Formula  Space group  System  Theory  Remark  Result
intermetallic NbRhCoCu  F$\bar{4}$3m, no. 216  -  r2SCAN-L  -  DOS near E$_{F}$ (about ±0.2 eV) 0.343 states/eV per atom; Fermi velocity averaged over the Fermi surface 3.781 10⁵ m/s
intermetallic Zn$_{6}$Sn  R$\bar{3}$m, no. 166  -  MS0  -  DOS near E$_{F}$ (about ±0.2 eV) 0.283 states/eV per atom
intermetallic AgPd$_{4}$Sn  F$\bar{4}$3m, no. 216  in the unit cell of AgCu$_{4}$Sn  rMS-RPBEl  -  DOS near E$_{F}$ (about ±0.2 eV) 0.515 states/eV per atom
intermetallic Ti$_{5}$WFe$_{4}$  P4/mmm, no. 123  under an applied pressure of 4 GPa  optB86b-vdW  -  DOS near E$_{F}$ (about ±0.2 eV) 0.477 states/eV per atom
intermetallic Ta$_{6}$PdPt  Pm$\bar{3}$, no. 200  -  revTPSS  -  DOS near E$_{F}$ (about ±0.2 eV) 1.047 states/eV per atom
hafnium titanium germanide HfTiGe  P$\bar{6}$2m, no. 189  [11$\bar{2}$0] axis strained uniaxially by -1%  GGA-PBEsol  -  DOS near E$_{F}$ (about ±0.2 eV) 0.537 states/eV per atom; ΔE vs. the undeformed cell 1.233 meV/atom; uniaxial tensile stress (negative in compression) -2.114 GPa
intermetallic Zr$_{5}$WZn$_{2}$  I4/mmm, no. 139  -  LDA  -  DOS near E$_{F}$ (about ±0.2 eV) 1.089 states/eV per atom
molybdenum manganese aluminum boride MoMn$_{2}$AlB$_{4}$  Pmmm, no. 47  -  rSCAN  -  DOS near E$_{F}$ (about ±0.2 eV) 0.385 states/eV per atom; DOS spin polarization near E$_{F}$ -37.27 %; largest local magnetic moment (spin contribution) 2.138 Bohr magnetons
intermetallic ScPdSn  P$\bar{6}$2m, no. 189  +2% strain along [0001], no Poisson relaxation  AM05  -  DOS near E$_{F}$ (about ±0.2 eV) 0.384 states/eV per atom
Al$_{4}$N$_{2}$AsSb  Pmm2, no. 25  -  optB88-vdW  -  DOS near E$_{F}$ (about ±0.2 eV) 0.215 states/eV per atom
intermetallic Mg$_{4}$Sn$_{3}$  Immm, no. 71  sheared by +1.8% between the [100] and [010] axes  GGA-PBEsol  -  DOS near E$_{F}$ (about ±0.2 eV) 0.403 states/eV per atom; ΔE vs. the undeformed cell 0.321 meV/atom; shear stress component 0.247 GPa
platinum silicide Pt$_{4}$Si  P4/nmm, no. 129  -  GGA-PBEsol  -  DOS near E$_{F}$ (about ±0.2 eV) 0.595 states/eV per atom
intermetallic TaWIrCo$_{5}$  Amm2, no. 38  -  r²SCAN  -  DOS near E$_{F}$ (about ±0.2 eV) 0.814 states/eV per atom; G$_{VRH}$ 151.4 GPa; Hill-averaged Young's modulus 389.2 GPa; Poisson's ratio (Voigt–Reuss–Hill average) 0.285; longitudinal sound speed in the polycrystalline material 5.862 km s⁻¹; polycrystalline shear wave velocity 3.213 km s⁻¹
niobium oxide NbO$_{2}$  I4$_{1}$/amd, no. 141  -1.5% (001) biaxial strain  GGA-PBEsol  -  DOS near E$_{F}$ (about ±0.2 eV) 0.223 states/eV per atom; ΔE vs. the undeformed cell 12.88 meV/atom; mean biaxial stress (tension positive) -12.12 GPa
MnFe3Co2Ni4  Pmm2  -  GGA-PBEsol  doubtful  DOS near E$_{F}$ (about ±0.2 eV) 1.082 states/eV per atom; DOS spin polarization near E$_{F}$ -33.81 %; largest local magnetic moment (spin contribution) 2.615 Bohr magnetons
β-MoGe$_{2}$  -  [110] axis strained uniaxially by +1.6%  TM  -  DOS near E$_{F}$ (about ±0.2 eV) 0.194 states/eV per atom; Fermi velocity averaged over the Fermi surface 4.127 10⁵ m/s; ΔE vs. the undeformed cell 3.826 meV/atom; uniaxial tensile stress (negative in compression) 5.716 GPa
calcium indium zinc silicide CaInZnSi$_{2}$  I$\bar{4}$m2, no. 119  -  SCAN  -  DOS near E$_{F}$ (about ±0.2 eV) 0.278 states/eV per atom
Ga$_{2}$S$_{2}$Te  R$\bar{3}$m, no. 166  -  HSE12  -  DOS near E$_{F}$ (about ±0.2 eV) 0.160 states/eV per atom
intermetallic AlGa$_{2}$  I4/mmm, no. 139  in the unit cell of InGa$_{2}$  LDA  -  DOS near E$_{F}$ (about ±0.2 eV) 0.423 states/eV per atom
CuO  Cmce  +2.25% shear strain between [010] and [100]  r2SCAN+rVV10  -  DOS near E$_{F}$ (about ±0.2 eV) 0.647 states/eV per atom; ΔE vs. the undeformed cell 0.358 meV/atom; shear stress component 0.432 GPa
BaCd3O4  Cmmm  on the lattice of BaSr3O4  vdW-DF2  -  DOS near E$_{F}$ (about ±0.2 eV) 0.352 states/eV per atom
intermetallic Sr$_{2}$Pd$_{3}$MgBi$_{4}$  P$\bar{4}$m2, no. 115  -  r²SCAN  doubtful  DOS near E$_{F}$ (about ±0.2 eV) 0.333 states/eV per atom
hexagonal USi$_{2}$  -  +1% (10$\bar{1}$0) biaxial strain  HSE  -  DOS near E$_{F}$ (about ±0.2 eV) 0.475 states/eV per atom; DOS spin polarization near E$_{F}$ 18.10 %; largest local magnetic moment (spin contribution) 1.914 Bohr magnetons; ΔE vs. the undeformed cell -63.23 meV/atom; mean biaxial stress (tension positive) 0.725 GPa
PuRh3  Pm-3m  -  LAK  -  DOS near E$_{F}$ (about ±0.2 eV) 4.107 states/eV per atom; Fermi velocity averaged over the Fermi surface 1.104 10⁵ m/s